DFT results

crystal, system, method, remark, ZPE correction to the energy of the unreacted molecule next to the bond (relative to the free gas and bare glass) [eV], ZPE correction to the TS energy (relative to the gas-phase molecule and the empty glass) [eV], "ZPE correction to the reaction energy (relative to the free gas and the empty glass, by-product removed to the gas phase) [eV]"
"amorphous Si40C44H60 (SiC:H, [H] = 42 at.%)", "reaction Si-H + H2O → Si-OH + H2 of one molecule with one Si-H bond, at one 1.49 Å bond selected for a low transition-state energy, attacked Si coordinated by H (1.49 Å) and three C (1.86, 1.90 and 1.92 Å), leaving H by 1 Si", r2SCAN+rVV10, the glass is a bond-switching model, 0.05, -0.04, -0.16